Calculated properties

1T-HfS2, sheet, layer count 2 by MS2 → electron affinity 5.23 eV
Ga2AlAs3 (Cmc21), (010) surface, 10.4 Å film by LDA → electron affinity 4.10 eV
magnesium mercury sulfide (MgHg2S3) (P3m1), (11-20)-oriented surface, film 4.1 angstroms in thickness by PBEsol → electron affinity 4.07 eV
ordered CdS0.5Se0.5 (P3m1), (11-20)-oriented surface, film 8.4 angstroms in thickness by HSE06@PBE → electron affinity 4.00 eV
3C-SiC (F-43m), (110)-oriented surface, 9.3 Å thick hydrogen-passivated film by HSE06@PBE → electron affinity 2.72 eV
GeSi5 (Imm2), (100)-oriented surface, 5.8 Å thick hydrogen-passivated film by LDA → electron affinity 3.58 eV
alpha-PbO2 (Pbcn), (100) surface, 5.1 Å film by PBEsol → electron affinity 6.92 eV
SiO2 (I41/amd), (100) surface, 5.3 Å film by PBE+D3 → electron affinity 2.81 eV [experimental value: SiO2 (phase not stated): electron affinity = 0.9 eV]